Simulation summary

According to HSE06@PBE, AlAs4In3 (Cm) ((001) in-plane biaxial strain of -1.5%, no out-of-plane cell relaxation) has a calculated band gap of 1.02 eV.